Calculated properties

1. a-In–Ga–Zn–O with cation ratio In:Ga:Zn = 1:2:1, O atom (bonded to 1 In and 2 Ga at 1.92 to 2.07 Å), defect-free, quenched sample 8: r2SCAN meta-GGA (remark: such values missed their lab check; a learned potential made the glass) NQCC C_Q for ¹⁷O 5.34 MHz, quadrupolar asymmetry parameter η_Q 0.39
2. In–P bond cleavage in In(OH)₂(H₂O)-PH₂ (a cluster model of InP) by OH⁻ in aqueous solution, no further explicit waters, etchant at 1 mol/L, hydrolysis: ωB97M-V/SMD//B3LYP-D4 (remark: this method missed its lab check; in ωB97M-V/SMD it lies below a neighboring minimum, so is no barrier from that side; includes the metal's uptake of water; the metal may hold too few waters; with so few waters the separated reactants lie too high, so the etchant seems too reactive) free energy of the hydrogen-transfer transition state TS2 with respect to the isolated reactants at 25 °C 18.7 kJ mol⁻¹
3. 3C-SiC (space group F-43m), Mg on Si's site, net spin 1 μB at charge -1 and 0 μB at charge -2: HISS (remark: this method missed its lab check) ε(1-/2-) − E_v 1.55 eV, E_c − ε(1-/2-) 1.21 eV
4. 2D SiTe (monolayer, SnS prototype), uniform polarization reversal at fixed lattice, at the transition state: r²SCAN+rVV10 (remark: not checked against measurements) minimum Si–Te distance for 5-fold coordinated Si 2.61 Å, longest Si–Te bond length (5-fold coordinated Si) 3.17 Å
5. a-Ga-Zn-O (cation ratio Ga:Zn = 5:1), O atom (bonded to 3 Ga; to 2 Ga without the defect; 3.01 Å from the defect) at an O vacancy (charge 0; the missing O was bonded to 3 Ga; nearest metals Ga at 1.3 Å, Ga at 1.4 Å, Ga at 3.0 Å, Ga at 3.2 Å and Ga at 3.5 Å): LAK on r²SCAN geometries (remark: such values missed their lab check; a learned potential made the glass; includes a lasting rearrangement of the glass) NQCC C_Q for ¹⁷O 5.81 MHz
6. zinc selenide ZnSe, missing zinc atom paired with chlorine incorporated on the selenium sublattice, in its lowest form at each charge: DD-r²SCAN (remark: not checked against measurements) V_rel (q = -1, E_F = VBM) -11.0 Å^3, relaxation volume in charge state -1 with the Fermi level at the conduction band minimum -22.2 Å^3, strain derivative of the defect formation energy, dE_f/dε, for biaxial tension in the (001) plane, q = -1, E_F at the VBM 38 meV/%, strain sensitivity of the defect formation energy under [110] uniaxial tensile stress, signed minimum over orientations (q = -1, Fermi level at VBM) 16 meV/%, formation energy change per unit tensile strain under [110] uniaxial stress, highest value over orientations, q = -1, E_F at the valence band maximum 22 meV/%
7. ordered Mg₀.₇₅Cd₀.₂₅Te (space group P-43m, cubic), zirconium incorporated on the cadmium sublattice, an ordered alloy, in the growth that favours it most, with chemical potentials relative to the elements of -1.17 eV for Zr and 0 eV for Cd: r²SCAN+rVV10 with HSE06 band edges (remark: not checked against measurements) formation energy E_f of the defect with charge +2 for a Fermi level at the top of the valence band -0.81 eV, formation energy E_f of the defect with charge +1 for a Fermi level at the top of the valence band 0.30 eV, formation energy E_f of the defect with charge 0 for a Fermi level at the top of the valence band 2.25 eV, formation energy E_f of the defect with charge -1 for a Fermi level at the top of the valence band 5.55 eV, formation energy E_f of the defect with charge -2 for a Fermi level at the top of the valence band 8.61 eV, defect formation energy E^f for a mid-gap Fermi level 1.68 eV
8. β-Ga2O3 (space group C2/m), N on O's site next to a vacancy of O, on the O site with 3 Ga neighbours at a mean 1.91 Å and the O site with 4 Ga neighbours at a mean 2.01 Å, net spin 1 μB at charge 0 and 0 μB at charge -1, in a metastable form at charge -1: r2SCAN meta-GGA (remark: one charge is never the lowest (negative U); such energies were too low in their lab check) vertical excitation energy from the defect level to the CBM, initial charge state -1 1.74 eV
9. platinum interstitial embedded in the layer of an unsupported 2H-MoTe₂ monolayer: rev-vdW-DF2 q at E_F = E_VBM + E_g/2 0.00 e
10. amorphous silicon oxycarbide with 9% C and no H (modelled as Si42C10O64), reaction Si-O + H2S → Si-SH + H-O of one molecule with one Si-O bond, at one 1.67 Å bond picked as typical, with the attacked Si bonded to 3 O and 1 C, and the leaving O to 2 Si at an angle of 131° to the bond: transition-state theory on r²SCAN+rVV10 (remark: not checked against measurements; the glass is a bond-switching model; other bonds change too; the highest of 2 saddles; rough, as the saddle's unstable mode wasn't resolved; no tunnelling or back reaction) pre-exponential factor including the ZPE term at 900 °C (log10 of the value in s⁻¹) 9.8
11. germanium (100)-(2×1) surface whose dimers each carry one SH and one H, with SH always on the same side of the row, etch step (*Ge)2(*GeH)Ge(SH) + HBr(g) → (*Ge)2(*GeH)GeBr + H2S(g) (HBr replacing SH), at the Ge that starts bonded to S at 2.27, Ge at 2.45, Ge at 2.46 and Ge at 2.51 Å, whose 2.27 Å bond breaks, 1.28 nm² cell: RPBE//r²SCAN+rVV10 (remark: r2SCAN+rVV10 missed its lab check on barriers) ΔE‡ relative to the adsorbed reactants 0.83 eV, ΔE‡ measured from the separated reactants 0.82 eV, activation energy of the reverse reaction starting from the adsorbed products 1.10 eV
12. H-covered AlN(0001) with a 2×2 N-adatom reconstruction, reaction CH3(g) + H* → CH4(g) (abstraction by a radical) at a surface N adatom, 1.00 nm² cell: rev-vdW-DF2//r²SCAN+rVV10 (remark: r2SCAN+rVV10 missed its lab check on barriers; a higher saddle may lie on the way; the barrier may be largely the molecule's release from another site) apparent barrier referenced to separated reactants 0.30 eV, reverse reaction barrier relative to the adsorbed product state 0.11 eV
13. rhombohedral LaAlO₃ (space group R-3c, rhombohedral), interstitial hydrogen atom paired with strontium incorporated on the lanthanum sublattice, in its lowest form at each charge: HSEsol (remark: rough, as the host's stress is far from linear; depends on the cell's size; not checked against measurements) lowest eigenvalue of the elastic dipole tensor in charge state 0 (positive for lattice expansion) -8.3 eV, intermediate principal elastic dipole component, charge 0 (sign convention: positive = expansive) 1.8 eV, elastic dipole tensor, max. principal value (q = 0, > 0 for expansion) 18.4 eV
14. zirconium silicide ZrSi₂ (space group Cmcm, orthorhombic), carbon hopping between interstitial positions: r2SCAN meta-GGA (remark: not checked against measurements; the barrier for three-dimensional diffusion is at rougher settings; one hop wasn't confirmed by a DFT saddle, so a barrier may be higher) migration energy for three-dimensional diffusion excluding zero-point energy 1.61 eV, 3D migration energy barrier E_m with zero-point correction 1.55 eV
15. a-Ga-Zn-O (cation ratio Ga:Zn = 1:1), O atom (neighbours Ga at 1.81 Å (which has 4 O), Zn at 1.89 Å (4 O), Zn at 1.90 Å (4 O)), defect-free, quenched sample 3, 1 eV broadening, energy scale calibrated to ZnO's measured peak: r²SCAN with a full core hole (remark: not checked against measurements; a learned potential made the glass) peak absorption cross section at the oxygen K edge (1st peak out of 2) 1.10 Mb, O K-edge absorption cross section at the 2nd of 2 peaks 0.67 Mb
16. Al–P bond cleavage in AlCl₂(H₂O)-PH₂ (a cluster model of AlP) by HBr in aqueous solution, 3 further explicit waters, etchant at 1 mol/L, its parts already together, a path on which the metal first binds the new group: B3LYP-D4/C-PCM (remark: this method missed its lab check; the metal has fewer neighbors than in many solids, so may react far more easily than its film; the metal may hold too few waters; ωB97M-V's barriers on metals are below measured ones) increase in Gibbs energy at 25 °C across the pair of points setting the barrier in ωB97M-V 41.6 kJ mol⁻¹
17. amorphous Si3N4 with 4.3 F and 4.3 NH per nm², etch step (*N)SiF3 + H(g) → *N• + SiHF3(g) (H• breaking the last Si-N back bond, from the Si side; once the site has reacted with 2 HF), at a site with one Si that starts bonded to F at 1.57, F at 1.58, F at 1.58 and N at 1.67 Å, whose 1.67 Å bond breaks, 1.16 nm² cell: RPBE//r²SCAN+rVV10 (remark: not checked against measurements; one patch of a glass that a learned potential made; one site of one small amorphous model; the surface is metastable, as it has a lower form) adsorption energy E_ads before reaction (negative = exothermic) 0.09 eV
18. gaseous CoCl2(PMe3), name: dichloro(trimethylphosphine)cobalt: binary-encounter-Bethe (BEB) theory on G0W0 levels//ωB97X-D3(BJ) (remark: not checked against measurements) σ_ion (total, electron impact, 10 eV) 0.0740 Å², σ_ion (total, electron impact, 12 eV) 0.923 Å², σ_ion (total, electron impact, 15 eV) 3.33 Å², σ_ion (total, electron impact, 20 eV) 8.18 Å², σ_ion (total, electron impact, 30 eV) 15.2 Å², σ_ion (total, electron impact, 50 eV) 21.2 Å²
19. a-InGaZnO (In:Ga:Zn = 5:1:3) with one O atom replaced by Cl, at an O site originally bonded to Ga at 1.79 Å, Zn at 1.88 Å, In at 2.10 Å: HSE06 hybrid DFT (remark: a learned potential made the glass; not checked against measurements; one site in one model) Fermi level, counted upwards from the conduction band minimum, at which the ion takes two electrons and parts into a neutral O vacancy and a distant ion (charge +1) 0.08 eV
20. unpassivated MgO(100) surface, reaction Mg* + Zn(CH3)2(g) → [1 Zn in Mg's place]* + Mg(CH3)2(g) at a top Mg atom (originally bonded to 5 O), 1.41 nm² cell: RPBE//r²SCAN+rVV10 (remark: not checked against measurements) conversion reaction energy 3.02 eV
21. (0001)-oriented fluorinated α-Al₂O₃ with a bridging-F coverage of 15.3 nm⁻², recoil ejection of F from the surface, kick 50° from the outward normal at a random open azimuth to the F atom, which has 2 F-Al bonds to the surface and is outermost, 1.37 nm² cell at 0 K, one trajectory after a recoil of 13.18 eV: r²SCAN molecular dynamics local magnetic moment in the atomic spheres of the F at 7.28 fs 0.00 μB, local magnetic moment in the atomic spheres of the F at 15.13 fs 0.00 μB, local magnetic moment in the atomic spheres of the F at 23.52 fs 0.00 μB, local magnetic moment in the atomic spheres of the F at 31.73 fs 0.00 μB, local magnetic moment in the atomic spheres of the F at 42.78 fs 0.21 μB, local magnetic moment in the atomic spheres of the F at 53.5 fs 0.28 μB
22. Si₂Ge≡Ge• centre near the SiO₂/relaxed Si₀.₂₅Ge₀.₇₅(001) interface, 0.9 Å into the Si0.25Ge0.75 from interface 1, total charge 0, reaction: Ge• + H2O → Ge-OH + H: LC-ωPBE + transition-state theory with a kT/h prefactor (remark: one path at one site in one model; the released atom ends up bonded, not free; not checked against measurements) log10 of the ZPE-corrected forward rate constant in s⁻¹ at 125 °C -0.6, log10 of the ZPE-corrected forward rate constant in s⁻¹ at 400 °C 5.1
23. low quartz (SiO₂), silver incorporated on the silicon sublattice, charge +1, spin 1, about C1 symmetry, nucleus: O with 1 Si at 1.70 Å and 1 Ag at 2.23 Å, with the most spin: HSE06 hybrid DFT (remark: a lower, rearranged state exists; may be spin-contaminated) a_iso(¹⁷O) -29.2 MHz, ¹⁷O dipolar hyperfine coupling T (A∥ = a_iso + 2T) -65.9 MHz, eQV_zz/h at the ¹⁷O nucleus -14.2 MHz, electric field gradient asymmetry parameter 0.59, net unpaired spin inside the atomic Voronoi polyhedron 0.924 electrons, integrated s spin density inside the atomic PAW sphere 0.014 electrons
24. Ru2Al3 (space group I4/mmm), In migration by the vacancy mechanism, on Al's site, paired with a vacancy of Al: r2SCAN meta-GGA (remark: not checked against measurements; an upper bound; activation energies built on it missed their lab check) barrier to migration parallel to the (001) plane 1.47 eV, upper limit on the migration energy for diffusion in all three dimensions 3.91 eV, maximum saddle-point energy of the dopant-moving jumps, with the lowest dopant–vacancy pair as zero 0.66 eV
25. h-BN, beryllium incorporated on the boron sublattice paired with a boron antisite on the nitrogen site, at the measured lattice, charge 0, spin 1/2, about Cs symmetry, nucleus: B with 2 N at 1.41 to 1.47 Å and 1 B at 1.59 Å, 1.59 Å from the atom with the most spin, mean of 2 alike: DD-PBE0 on HSE06 geometries isotropic ¹¹B hyperfine coupling constant -22.7 MHz, ¹¹B anisotropic hyperfine constant b (A∥ = a + 2b) 3.39 MHz, boron-11 quadrupole coupling constant (QCC) 4.09 MHz, net unpaired spin inside the atomic Voronoi polyhedron 0.058 electrons
26. MgZn7Se8 (space group F-43m), Ba on Zn's site, an ordered alloy, on the 4b site with 4 Se neighbours at a mean 2.47 Å, with the pure elements as reservoirs: HSE06 hybrid DFT (remark: not checked against measurements) defect formation energy E^f for a mid-gap Fermi level -0.65 eV, lowest-formation-energy charge state at midgap 0.00 e, formation energy E_f of the defect with charge 0 for a Fermi level at the top of the valence band -0.65 eV
27. N vacancy near the SiO₂/polar-GaN interfaces, 0.7 Å into the GaN from interface 2, the N face, (000-1), of GaN against SiO2, at a site bonded to 3 Ga + 1 Si: HSE06 hybrid DFT (remark: one site in one model; one charge is only metastable; the defect moves or rebonds away from this site; this method missed its lab check; includes rebonding) position of the vertical 0 → +1 level above the top of the valence band of GaN 1.67 eV, Franck-Condon shift in the final state of the 0 → +1 charge transition 2.70 eV, mass-weighted distortion ΔQ (+1/0) 10.0 amu^½ Å
28. N(CH₃)₂ ligand loss, Al(N(CH₃)₂)Cl₂* → AlCl₂* + N(CH₃)₂*, on the Al/Ru-terminated (110) face of RuAl: rev-vdW-DF2 Al-N bond length in the transition state (breaking bond) 2.38 Å, TS imaginary mode frequency with a frozen slab (absolute value) 101 cm⁻¹, Bader charge on the adsorbate in the transition state (net) -0.15 e, ΔZPE‡ (forward) 0.06 eV
29. Pb2ZrTiO6 (space group R3m), Ni on Zr's site: HSE06 hybrid DFT (remark: this charge state isn't settled) nearest-neighbour distance d_NN of Ni (neighbour: O), charge +6 1.85 Å, Ni off-site displacement, q = +6 0.24 Å, nearest-neighbour distance d_NN of Ni (neighbour: O), charge 0 1.82 Å, Ni off-site displacement, q = 0 0.30 Å, nearest-neighbour distance d_NN of Ni (neighbour: O), charge -2 2.03 Å, Ni off-site displacement, q = -2 0.15 Å
30. Zr-doped In₂O₃ (Ia-3, 4.8×10²⁰ cm⁻³, 1.56% of In sites substituted), periodic array of neutral dopants, site beside 6 O, at the undoped r2SCAN lattice, site symmetry 2, no spin-orbit coupling: LAK on r²SCAN geometries (remark: the same calculation in HSE06 missed its lab check; another form is close in energy, and other methods may prefer it) Burstein–Moss shift ΔE_BM (undoped host, rigid bands, same electron concentration) 0.821 eV, rigid-band conductivity effective mass of the pure host at the same free-electron density 0.335 mₑ, unscreened Drude plasma frequency of the pure host with equivalent rigid-band electron doping 1.40 eV
31. clean InP(110) surface, reaction Bi(CH3)3(g) → Bi(CH3)2* + CH3* (dissociative adsorption; Bi(CH3)2 goes to the P atom and CH3 to the In atom) at two bonded surface atoms (bare In and bare P), 1.47 nm² cell: HSE06-D3(BJ)//r²SCAN+rVV10 (remark: not checked against measurements) adsorption energy E_ads of the reactant (negative = exothermic) -1.15 eV, reaction energy ΔE (separated reactants → product) -1.77 eV
32. Ru(hfac)2(CO)2 adsorbed on Ru(0001) precovered with 23.9 B per nm², 1.59 nm² cell, hfac: hexafluoroacetylacetonate: r²SCAN+rVV10//rev-vdW-DF2 (remark: the same calculation in rev-vdW-DF2 missed its lab check on clean surfaces; the search may have missed a lower arrangement of the layer) adsorption energy (negative values indicate binding) -1.36 eV